DFT results

melt-quenched amorphous Si0.57H0.43 (1.706 g/cc) | r²SCAN+rVV10 (remark: a learned potential made the glass) | constant-volume specific heat (harmonic approximation, 100 K): 0.354 kJ/(kg K) | constant-volume specific heat (harmonic approximation, 150 K): 0.541 kJ/(kg K) | constant-volume specific heat (harmonic approximation, 200 K): 0.703 kJ/(kg K) | constant-volume specific heat (harmonic approximation, 250 K): 0.831 kJ/(kg K) | constant-volume specific heat (harmonic approximation, 300 K): 0.928 kJ/(kg K) | constant-volume specific heat (harmonic approximation, 400 K): 1.06 kJ/(kg K)
melt-quenched amorphous HfO2-Al2O3 (molar ratio 79.5:20.5) | r²SCAN+rVV10 (remark: a learned potential made the glass) | constant-volume specific heat (harmonic approximation, 500 K): 0.395 kJ/(kg K) | constant-volume specific heat (harmonic approximation, 600 K): 0.411 kJ/(kg K)
melt-quenched amorphous Sb35Se35Te30 | r²SCAN+rVV10 (remark: a learned potential made the glass) | constant-volume specific heat (harmonic approximation, 100 K): 0.186 kJ/(kg K) | constant-volume specific heat (harmonic approximation, 150 K): 0.207 kJ/(kg K) | constant-volume specific heat (harmonic approximation, 200 K): 0.216 kJ/(kg K) | constant-volume specific heat (harmonic approximation, 250 K): 0.221 kJ/(kg K) | constant-volume specific heat (harmonic approximation, 300 K): 0.224 kJ/(kg K) | constant-volume specific heat (harmonic approximation, 400 K): 0.226 kJ/(kg K)
amorphous Si58Al33Ti9 oxide | r²SCAN+rVV10 (remark: a learned potential made the glass) | constant-volume specific heat (harmonic approximation, 500 K): 0.965 kJ/(kg K) | constant-volume specific heat (harmonic approximation, 600 K): 1.02 kJ/(kg K)
amorphous Sb38Ge19Ag13Te30 | r²SCAN+rVV10 (remark: a learned potential made the glass) | constant-volume specific heat (harmonic approximation, 500 K): 0.220 kJ/(kg K) | constant-volume specific heat (harmonic approximation, 600 K): 0.221 kJ/(kg K)
amorphous Ni57.5Nb42.5 | r2SCAN meta-GGA (remark: a learned potential made the glass) | constant-volume specific heat (harmonic approximation, 500 K): 0.333 kJ/(kg K) | constant-volume specific heat (harmonic approximation, 600 K): 0.335 kJ/(kg K)
melt-quenched amorphous Te61Se15Sb14Si10 | r²SCAN+rVV10 (remark: a learned potential made the glass) | constant-volume specific heat (harmonic approximation, 500 K): 0.224 kJ/(kg K) | constant-volume specific heat (harmonic approximation, 600 K): 0.225 kJ/(kg K)
melt-quenched amorphous Al2O3-Nb2O5 (molar ratio 61:39) | r²SCAN+rVV10 (remark: a learned potential made the glass) | constant-volume specific heat (harmonic approximation, 100 K): 0.201 kJ/(kg K) | constant-volume specific heat (harmonic approximation, 150 K): 0.332 kJ/(kg K) | constant-volume specific heat (harmonic approximation, 200 K): 0.441 kJ/(kg K) | constant-volume specific heat (harmonic approximation, 250 K): 0.528 kJ/(kg K) | constant-volume specific heat (harmonic approximation, 300 K): 0.595 kJ/(kg K) | constant-volume specific heat (harmonic approximation, 400 K): 0.686 kJ/(kg K)
amorphous Sb23Te67Se10 | r²SCAN+rVV10 (remark: a learned potential made the glass) | constant-volume specific heat (harmonic approximation, 500 K): 0.204 kJ/(kg K) | constant-volume specific heat (harmonic approximation, 600 K): 0.204 kJ/(kg K)
melt-quenched amorphous TiO2-ZrO2-Ta2O5 (molar ratio 44.2:39.5:16.3) | r²SCAN+rVV10 (remark: a learned potential made the glass) | constant-volume specific heat (harmonic approximation, 100 K): 0.167 kJ/(kg K) | constant-volume specific heat (harmonic approximation, 150 K): 0.260 kJ/(kg K) | constant-volume specific heat (harmonic approximation, 200 K): 0.334 kJ/(kg K) | constant-volume specific heat (harmonic approximation, 250 K): 0.389 kJ/(kg K) | constant-volume specific heat (harmonic approximation, 300 K): 0.430 kJ/(kg K) | constant-volume specific heat (harmonic approximation, 400 K): 0.483 kJ/(kg K)
melt-quenched amorphous SiO2-B2O3-ZrO2 (molar ratio 71.8:17.6:10.6) | r²SCAN+rVV10 (remark: a learned potential made the glass) | constant-volume specific heat (harmonic approximation, 100 K): 0.271 kJ/(kg K) | constant-volume specific heat (harmonic approximation, 150 K): 0.408 kJ/(kg K) | constant-volume specific heat (harmonic approximation, 200 K): 0.525 kJ/(kg K) | constant-volume specific heat (harmonic approximation, 250 K): 0.624 kJ/(kg K) | constant-volume specific heat (harmonic approximation, 300 K): 0.709 kJ/(kg K) | constant-volume specific heat (harmonic approximation, 400 K): 0.842 kJ/(kg K)
melt-quenched amorphous Si0.69Y0.31O1.34N0.34 | r²SCAN+rVV10 (remark: a learned potential made the glass) | constant-volume specific heat (harmonic approximation, 100 K): 0.214 kJ/(kg K) | constant-volume specific heat (harmonic approximation, 150 K): 0.335 kJ/(kg K) | constant-volume specific heat (harmonic approximation, 200 K): 0.435 kJ/(kg K) | constant-volume specific heat (harmonic approximation, 250 K): 0.517 kJ/(kg K) | constant-volume specific heat (harmonic approximation, 300 K): 0.583 kJ/(kg K) | constant-volume specific heat (harmonic approximation, 400 K): 0.681 kJ/(kg K)
a-Fe48B30Co22 | r2SCAN meta-GGA (remark: a learned potential made the glass) | constant-volume specific heat (harmonic approximation, 100 K): 0.225 kJ/(kg K) | constant-volume specific heat (harmonic approximation, 150 K): 0.331 kJ/(kg K) | constant-volume specific heat (harmonic approximation, 200 K): 0.401 kJ/(kg K) | constant-volume specific heat (harmonic approximation, 250 K): 0.447 kJ/(kg K) | constant-volume specific heat (harmonic approximation, 300 K): 0.478 kJ/(kg K) | constant-volume specific heat (harmonic approximation, 400 K): 0.516 kJ/(kg K)
amorphous Si75Zr25 oxynitride with 40% N | r²SCAN+rVV10 (remark: a learned potential made the glass) | constant-volume specific heat (harmonic approximation, 500 K): 0.772 kJ/(kg K) | constant-volume specific heat (harmonic approximation, 600 K): 0.819 kJ/(kg K)
amorphous Si40Al31Hf29 oxide | r²SCAN+rVV10 (remark: a learned potential made the glass) | constant-volume specific heat (harmonic approximation, 100 K): 0.169 kJ/(kg K) | constant-volume specific heat (harmonic approximation, 150 K): 0.265 kJ/(kg K) | constant-volume specific heat (harmonic approximation, 200 K): 0.344 kJ/(kg K) | constant-volume specific heat (harmonic approximation, 250 K): 0.409 kJ/(kg K) | constant-volume specific heat (harmonic approximation, 300 K): 0.461 kJ/(kg K) | constant-volume specific heat (harmonic approximation, 400 K): 0.536 kJ/(kg K)
melt-quenched amorphous ZnO/In2O3-doped SnO2 (14.8 mol% ZnO and 5.8 mol% In2O3) | r²SCAN+rVV10 (remark: a learned potential made the glass) | constant-volume specific heat (harmonic approximation, 100 K): 0.162 kJ/(kg K) | constant-volume specific heat (harmonic approximation, 150 K): 0.240 kJ/(kg K) | constant-volume specific heat (harmonic approximation, 200 K): 0.302 kJ/(kg K) | constant-volume specific heat (harmonic approximation, 250 K): 0.348 kJ/(kg K) | constant-volume specific heat (harmonic approximation, 300 K): 0.381 kJ/(kg K) | constant-volume specific heat (harmonic approximation, 400 K): 0.424 kJ/(kg K)
melt-quenched amorphous Se49Ge46Te5 | r²SCAN+rVV10 (remark: a learned potential made the glass) | constant-volume specific heat (harmonic approximation, 100 K): 0.224 kJ/(kg K) | constant-volume specific heat (harmonic approximation, 150 K): 0.266 kJ/(kg K) | constant-volume specific heat (harmonic approximation, 200 K): 0.286 kJ/(kg K) | constant-volume specific heat (harmonic approximation, 250 K): 0.297 kJ/(kg K) | constant-volume specific heat (harmonic approximation, 300 K): 0.303 kJ/(kg K) | constant-volume specific heat (harmonic approximation, 400 K): 0.309 kJ/(kg K)
melt-quenched amorphous Si0.55B0.45O0.71N0.71 | r²SCAN+rVV10 (remark: a learned potential made the glass; the cells have voids) | constant-volume specific heat (harmonic approximation, 100 K): 0.216 kJ/(kg K) | constant-volume specific heat (harmonic approximation, 150 K): 0.372 kJ/(kg K) | constant-volume specific heat (harmonic approximation, 200 K): 0.518 kJ/(kg K) | constant-volume specific heat (harmonic approximation, 250 K): 0.648 kJ/(kg K) | constant-volume specific heat (harmonic approximation, 300 K): 0.761 kJ/(kg K) | constant-volume specific heat (harmonic approximation, 400 K): 0.940 kJ/(kg K)
amorphous W70C30 | r2SCAN meta-GGA (remark: a learned potential made the glass) | constant-volume specific heat (harmonic approximation, 500 K): 0.175 kJ/(kg K) | constant-volume specific heat (harmonic approximation, 600 K): 0.179 kJ/(kg K)
melt-quenched amorphous La0.66Al0.34O1.17N0.22 | r²SCAN+rVV10 (remark: a learned potential made the glass) | constant-volume specific heat (harmonic approximation, 100 K): 0.179 kJ/(kg K) | constant-volume specific heat (harmonic approximation, 150 K): 0.256 kJ/(kg K) | constant-volume specific heat (harmonic approximation, 200 K): 0.312 kJ/(kg K) | constant-volume specific heat (harmonic approximation, 250 K): 0.352 kJ/(kg K) | constant-volume specific heat (harmonic approximation, 300 K): 0.382 kJ/(kg K) | constant-volume specific heat (harmonic approximation, 400 K): 0.419 kJ/(kg K)
melt-quenched amorphous Ge46Se27Si17Te10 | r²SCAN+rVV10 (remark: a learned potential made the glass) | constant-volume specific heat (harmonic approximation, 500 K): 0.335 kJ/(kg K) | constant-volume specific heat (harmonic approximation, 600 K): 0.338 kJ/(kg K)
amorphous Si50K30P15Na5 oxide | r²SCAN+rVV10 (remark: a learned potential made the glass) | constant-volume specific heat (harmonic approximation, 100 K): 0.339 kJ/(kg K) | constant-volume specific heat (harmonic approximation, 150 K): 0.473 kJ/(kg K) | constant-volume specific heat (harmonic approximation, 200 K): 0.579 kJ/(kg K) | constant-volume specific heat (harmonic approximation, 250 K): 0.666 kJ/(kg K) | constant-volume specific heat (harmonic approximation, 300 K): 0.737 kJ/(kg K) | constant-volume specific heat (harmonic approximation, 400 K): 0.846 kJ/(kg K)
melt-quenched amorphous ZrO2-La2O3-Ta2O5 (molar ratio 80.2:15:4.8) | r²SCAN+rVV10 (remark: a learned potential made the glass) | constant-volume specific heat (harmonic approximation, 100 K): 0.167 kJ/(kg K) | constant-volume specific heat (harmonic approximation, 150 K): 0.254 kJ/(kg K) | constant-volume specific heat (harmonic approximation, 200 K): 0.320 kJ/(kg K) | constant-volume specific heat (harmonic approximation, 250 K): 0.367 kJ/(kg K) | constant-volume specific heat (harmonic approximation, 300 K): 0.401 kJ/(kg K) | constant-volume specific heat (harmonic approximation, 400 K): 0.443 kJ/(kg K)
melt-quenched amorphous Te53Sb47 | r²SCAN+rVV10 (remark: a learned potential made the glass) | constant-volume specific heat (harmonic approximation, 100 K): 0.169 kJ/(kg K) | constant-volume specific heat (harmonic approximation, 150 K): 0.185 kJ/(kg K) | constant-volume specific heat (harmonic approximation, 200 K): 0.191 kJ/(kg K) | constant-volume specific heat (harmonic approximation, 250 K): 0.194 kJ/(kg K) | constant-volume specific heat (harmonic approximation, 300 K): 0.196 kJ/(kg K) | constant-volume specific heat (harmonic approximation, 400 K): 0.197 kJ/(kg K)